Calculated properties

HSE06 on r2SCAN geometries predicts that an O atom (bonded to 3 Ga; 3.44 Å from the defect) at interstitial H (charge -1; as a hydroxyl; nearest metals Ga at 2.6 Å, Ga at 2.6 Å, Ga at 2.7 Å, Ga at 2.8 Å and Ga at 2.8 Å) in a-InGaO (In:Ga = 1:5) (remark: such values missed their lab check; a learned potential made the glass; metals trap two of the electrons, and in HSE06 such forms are almost never as stable as charge +1; includes a lasting rearrangement of the glass) has an oxygen-17 quadrupolar coupling C_Q of 6.95 MHz.

CCSD(T)//ωB97X-D3(BJ) predicts that the gas-phase ion-pair dissociation e⁻ + CF<sub>2</sub>ClCF<sub>2</sub>Cl → CF<sub>2</sub>ClCFCl⁺ + F⁻ + e⁻ (parent molecule: 1,2-dichlorotetrafluoroethane) (remark: not checked against measurements) has a thermodynamic energy threshold E<sub>thr</sub> at 0 K of 10.32 eV.

ωB97X-D3(BJ) gives the gas-phase ligand-exchange reaction Al(CH<sub>3</sub>)<sub>2</sub>Cl + BH<sub>3</sub> → AlH(CH<sub>3</sub>)<sub>2</sub> + BH<sub>2</sub>Cl an Al–Cl interatomic distance for the bond that reacts in the first reactant of 2.11 Å, a Mayer bond order of the reacting Al-Cl bond in the first reactant of 1.14, a first reactant's Hirshfeld charge on aluminum of 0.58 e, a second reactant's reacting B–H bond length of 1.20 Å, a Mayer's bond order for the reacting boron-hydrogen bond in the second-listed reactant of 0.98 and a Hirshfeld atomic charge q(B) in the second reactant of 0.18 e.

HSE06 on r2SCAN+rVV10 geometries gives Dy-doped zinc-blende GaN (16.7% of cations replaced) (stress-free, one quasi-random Ga40Dy8N48 cell) (remark: not checked against measurements; 4f levels left out) an E<sub>VBM</sub> − E<sub>VBM</sub>(wurtzite), aligned at the anions of -0.04 eV and a conduction-band offset relative to the wurtzite phase, aligned at the anions of -0.13 eV.

r2SCAN predicts that interstitial H in sinoite (Si<sub>2</sub>N<sub>2</sub>O) (charge +1) has a Bader atomic charge at a single O site (distance to defect centre: 3.6 Å) of -1.63 e and a Bader atomic charge at a single N site (distance to defect centre: 3.7 Å) of -2.30 e.

B2GP-PLYP-D3(BJ)//ωB97X-D3(BJ) gives the gas-phase EI fragmentation pathway Fe(CO)<sub>4</sub>(NH<sub>3</sub>) + e⁻ → [Fe(CO)<sub>3</sub>(NH<sub>3</sub>)]⁺ + CO + 2e⁻ (remark: not checked against measurements; the double hybrid and the other functionals disagree; a ground state's spin is unsure) a thermodynamic energy threshold E<sub>thr</sub> at 0 K of 9.39 eV.

a collision-limit estimate on ωB97M(2)//PBE0-D3(BJ) gives the gas-phase reaction HfCpCl3 → HfCl3 + Cp (remark: not checked against measurements) a log10 k<sub>∞</sub> (s⁻¹), upper bound, 200 °C of -28.9, a log10 k<sub>∞</sub> (s⁻¹), upper bound, 300 °C of -20.3 and a log10 k<sub>∞</sub> (s⁻¹), upper bound, 400 °C of -14.3.

PBE0-D3(BJ)//ωB97X-D3(BJ) gives gaseous AlH(PH3) (name: hydrido(phosphine)aluminium) (remark: not checked against measurements) a vertical ionisation energy (VIE) of 7.28 eV, an ionization energy (adiabatic) of 6.85 eV, an electron affinity (vertical) of 0.31 eV, an EA_adiab of 0.45 eV and a VDE (anion) of 0.55 eV.

HSE06 predicts that Br on Si's site in diamond cubic Si (Fd-3m) has a r<sub>min</sub>(Br–Si), charge state q = +2 of 2.57 Å, an off-center displacement of Br (charge state +2) of 0.11 Å, a r<sub>min</sub>(Br–Si), charge state q = +1 of 2.57 Å, an off-center displacement of Br (charge state +1) of 0.07 Å, a r<sub>min</sub>(Br–Si), charge state q = 0 of 2.56 Å and an off-center displacement of Br (charge state 0) of 0.50 Å.

r2SCAN-D4/SMD//B3LYP-D4 predicts that the breaking of the silicon-silicon bond in Si(SiH<sub>3</sub>)<sub>2</sub>(OH)-SiH<sub>3</sub> (a molecular model of silicon) by liquid water (6 further explicit waters, in pure water, associative path) (remark: this method missed its lab check; in ωB97M-V/SMD it lies below a neighboring minimum, so is no barrier from that side) has a Gibbs free energy of TS3 (H transfer) relative to the separated reactants at 25 °C of 63.8 kJ/mol.

PBEsol gives Y substituting for Hf in an orthorhombic Hf<sub>0.5</sub>Zr<sub>0.5</sub>O<sub>2</sub> capacitor with TiN(111) electrodes and 5.6 additional O atoms per nm² (2.9 Å from the electrode's outer plane at interface 1, at a site bonded to 7 O, 6.3×10¹³ per cm²) (remark: one site in one model; the oxide holds a little charge at the Fermi level; only its sign was checked against measurements) a change in electron barrier height, ΔΦ<sub>B</sub>,n (positive = higher EWF) of 0.08 eV.

CCSD(T)//PBE0-D3(BJ) predicts that the gas-phase reaction Ca(dmae)2 → Ca(dmae) + dmae (dmae: 2-dimethylaminoethoxo) (remark: not checked against measurements) has a BDE_298 of 473.3 kJ/mol.

a mean-field microkinetic model on RPBE//rev-vdW-DF2 (worse than guessing on published processes) gives molybdenum thermal ALD on the Mo(110) surface by alternating MoF<sub>5</sub> and SiH(CH<sub>3</sub>)<sub>3</sub> pulses (doses: 10 Pa for 2 s then 100 Pa for 10 s, with 5 s purges) (remark: this model missed its lab check; saturation is unsure, as dense layers rebuild the surface; no growth of Mo, with solid C favoured; that may be false, as this functional puts deposition too far uphill) a net areal density of Mo atoms added per cycle at 300 °C of 0.00 atoms/nm² and a net areal density of Mo atoms added per cycle at 400 °C of 0.00 atoms/nm².

r2SCAN predicts that an O atom (neighbours Ga at 1.77 Å (which has 3 O), Zn at 1.96 Å (4 O), Zn at 2.02 Å (4 O); 1.86 Å from the defect) at an O vacancy (charge +2; the missing O was bonded to 1 Ga and 2 Zn; nearest metals Zn at 2.0 Å, Ga at 2.0 Å, Zn at 2.5 Å, Zn at 3.2 Å and Ga at 3.2 Å) in a-GaZnO (Ga:Zn = 1:5) (remark: not checked against measurements; a learned potential made the glass; without the cell's charged background, about 0.2 eV higher per unit of positive charge; with the core hole its sign may differ) has an O 1s binding energy shift without final-state effects, relative to the O average in the defect-free film of 0.67 eV and an initial-state O 1s core-level binding energy shift relative to the same atom in the defect-free structure of 0.94 eV.

HSE06 on r2SCAN geometries predicts that ruthenium interstitial in amorphous La<sub>2</sub>Si<sub>2</sub>O<sub>7</sub> (charge +2, mean over cells) (remark: not checked against measurements; a learned potential made the glass) has an E<sub>m</sub> (10 Å, from lowest-energy site) of 2.84 eV.

RPBE + transition-state theory with a kT/h prefactor predicts that a normal As-As bond close to the interface between Al<sub>2</sub>O<sub>3</sub> and the As-terminated In<sub>0.5</sub>Ga<sub>0.5</sub>As(001) surface (1.2 Å into the In0.5Ga0.5As from interface 1, the upper As-terminated (001) face of In0.5Ga0.5As against Al2O3, total charge 0, reaction: among the atoms of As-As + H2O, a step that breaks As-Al and O-H and forms As-H) (remark: one path at one site in one model; a more direct path may be much lower; not checked against measurements) has a log10 of the ZPE-corrected forward rate constant in s⁻¹ at 125 °C of 9.4, a log10 of the ZPE-corrected forward rate constant in s⁻¹ at 400 °C of 11.0, a log10 of the ZPE-corrected reverse rate constant in s⁻¹ at 125 °C of 1.4 and a log10 of the ZPE-corrected reverse rate constant in s⁻¹ at 400 °C of 6.4.

LAK on r2SCAN geometries predicts that an O atom (bonded to 1 In and 2 Ga; to 2 In and 1 Ga without the defect; 2.98 Å from the defect) at an O vacancy holding one H (charge +1; as H on metal; the missing O was bonded to 1 In and 2 Ga; nearest metals Ga at 1.8 Å, Ga at 2.2 Å, In at 2.5 Å, Ga at 2.8 Å and In at 3.6 Å) in a-InGaO (In:Ga = 1:1) (remark: such values missed their lab check; a learned potential made the glass) has an oxygen-17 quadrupolar coupling C_Q of 4.06 MHz.

r2SCAN gives wurtzite AlN with Mg on 33.3% of the cation sites and V on 16.7% of the cation sites (stress-free, one quasi-random Al24Mg16V8N48 cell, single domain) (remark: not checked against measurements) a piezoelectric stress coefficient e<sub>31</sub> of -0.48 C/m2, a piezoelectric stress coefficient e<sub>15</sub> of -0.14 C/m2 and an effective e<sub>31</sub> of a clamped film of -1.53 C/m2.

r2SCAN+rVV10 on rev-vdW-DF2 geometries predicts that an ordered monolayer of the amine C4H11N (R-NH2 → RNH2*, R = butyl) on unmodified copper (100) (4.51 molecules per nm², 2 per cell) (remark: this kind of calculation missed its lab check; such changes were mostly too negative; not every molecule is bonded to the surface) has a change in work function after coating (Δφ) of -1.84 eV.

RPBE gives Cl substituting for Si at the coincidence interface of B20 CoSi(001) with Ti(0001) (one solute atom per 1.15 nm², matched at 6:15 surface cells, rotated by 0°, Ti strained by 3.4% and -0.5%) (remark: not checked against measurements; an idealized interface, with no sites tried inside the Ti; the partner has distorted; a lower structure may exist; a lower, rearranged form isn't counted; the interface was relaxed in a higher electronic state; the solute relaxes over 1 Å off that site) an E<sub>seg</sub> at the most stable segregation site, relative to a substitutional site in bulk CoSi (negative if bound) of -3.25 eV.

rev-vdW-DF2//r2SCAN+rVV10 gives the etch step (*O)2SiF2 + HF(g) → (*O)SiF3 + *OH (HF breaking the Si-O back bond, with a neighbouring group of the surface as the proton's relay; once the site has reacted with 1 HF) on amorphous SiO2 with 1.4 free OH per nm² (at the Si that starts bonded to F at 1.58, F at 1.58, O at 1.59 and O at 1.60 Å, whose 1.60 Å bond breaks, 1.45 nm² cell) (remark: r2SCAN+rVV10 missed its lab check on barriers; one patch of a glass that a learned potential made; one site of one small amorphous model; other bonds change too; the surface is metastable, as it has a lower form) an activation energy from the adsorbed state of 1.28 eV, an energy of the transition state with respect to the infinitely separated reactants of 0.88 eV and an effective barrier (largest energy rise from an earlier to a later state along the pathway) of 1.28 eV.

optB86b-vdW on r2SCAN geometries gives interstitial Ti in TaN (P-6m2) (remark: not checked against measurements) a dissolution energy of Ti, referenced to bulk Ti of 10.65 eV.

r2SCAN+rVV10 predicts that rutile TiO2 with 1 Hf for Ti in 16 formula units (stress-free, space group Fmmm) (remark: not checked against measurements) has an average Ti bond length of 1.957 Å, a smallest nearest-neighbor distance around Ti of 1.927 Å, an effective coordination number of Ti of 6, a maximum Ti displacement from the ideal position of 0.05 Å, an average Hf bond length of 2.053 Å and a smallest nearest-neighbor distance around Hf of 2.053 Å.

PBEsol predicts that a (001) TiO<sub>2</sub>/SiO<sub>2</sub> SL (anatase) (1 and 1 cation planes in turn, stress-free, space group I-4m2) (remark: not checked against measurements) has a calculated E<sub>gap</sub> of 2.15 eV.

PBEsol gives the band of the symmetric N-C stretch of CH3 bonded to N (mixed with the rock of CH3 bonded to N; 3 modes per cell) at the reacting site after the step Si-H* + Hf(NMe2)4 → Si-Hf(NMe2)3* + HNMe2 on H/Si<sub>0.5</sub>Ge<sub>0.5</sub>(100)-(2×1) with two H per dimer (one on each atom) (1.2 nm² cell) (remark: not checked against measurements; one random arrangement of the alloy; the product may have lower forms) an infrared band strength per cell for out-of-plane polarisation of 11 km/mol.

r2SCAN predicts that an O atom (bonded to 2 Ga and 2 Zn; 2.94 Å from the defect) at interstitial H (charge -1; as H on metal; nearest metals Zn at 1.6 Å, Zn at 1.7 Å, Ga at 2.3 Å, Zn at 2.8 Å and In at 3.1 Å) in amorphous InGaZnO_x (In/Ga/Zn molar ratio 1/3/6) (remark: not checked against measurements; a learned potential made the glass; usually not the lowest form at this charge; without the cell's charged background, about 0.2 eV higher per unit of positive charge; with the core hole its sign may differ) has an O 1s binding energy shift without final-state effects, relative to the O average in the defect-free film of 0.48 eV and an initial-state O 1s core-level binding energy shift relative to the same atom in the defect-free structure of -0.10 eV.

r2SCAN with HSE06 band edges predicts that an As dopant on an O site in HfSiO<sub>4</sub> (I4<sub>1</sub>/amd) (remark: an unsure finite-size correction; a charge may not be stable; the host's gap may be too narrow; this method missed its lab check) has an E(3+/2+) - E<sub>VBM</sub> of 2.72 eV and an E<sub>CBM</sub> - E(3+/2+) of 4.52 eV.

PBEsol on r2SCAN+rVV10 geometries gives a (001)-oriented SrRuO<sub>3</sub>/P4mm-PbTiO<sub>3</sub>/SrRuO<sub>3</sub> heterostructure with SrO-terminated electrodes under short-circuit boundary conditions (17 cation planes thick, ending in TiO2, cubic perovskite SrRuO3 strained to fit the film, abrupt single-domain model, with Zr in place of all the outermost cations at its top interface) (remark: not checked against measurements) an excess energy of the P↑ state over the P↓ state of 0.41 J/m².

r2SCAN predicts that a Mg–Sn defect pair (Mg<sub>Zn</sub>–Sn<sub>In</sub>) in InGaZnO<sub>4</sub> (P2/m) (Ga and Zn ordered in rows, charge +1, on the In site with 6 O at 2.17 to 2.23 Å) (remark: such values missed their lab check, which had only other elements) has an In 3d XPS binding energy shift from the pristine host (initial-state approximation, one atom 2.9 Å away from the defect center) of 0.43 eV, an In 3d XPS binding energy shift from the pristine host (initial-state approximation, one atom 3.0 Å away from the defect center) of 0.43 eV, a Ga 2p XPS binding energy shift from the pristine host (initial-state approximation, one atom 4.1 Å away from the defect center) of 0.28 eV, a Ga 2p XPS binding energy shift from the pristine host (initial-state approximation, one atom 4.7 Å away from the defect center) of 0.26 eV and a Zn 2p XPS binding energy shift from the pristine host (initial-state approximation, one atom 4.8 Å away from the defect center) of 0.27 eV.

PBEsol gives diffusion of the Al self-interstitial along the metastable form of the coincidence interface of IrAl(110) with O-terminated α-quartz SiO2(0001) (matched at 10:6 surface cells, rotated by 0°, SiO2 strained by 1.4% and -0.6%) (remark: the same calculation in r2SCAN missed its lab check; an idealized interface; the clean interface may be only metastable) a defect segregation energy with respect to bulk IrAl (negative = bound) of -10.50 eV.

LDA predicts that polar orthorhombic (Pca21) HfO2 ((111) film at -2% biaxial strain, uniform polarization reversal with oxygen crossing the cation planes, through Pbcm) (remark: not checked against measurements) has a polarization switching barrier of 151.5 meV per formula unit and a spontaneous polarization P<sub>s</sub> (half the switched charge along c) of 65.7 μC cm⁻².

PBEsol gives GaSb (remark: the host's gap nearly or wholly closes in this functional) an on-site IFC of Ga (isotropic) of 7.7 eV/Å².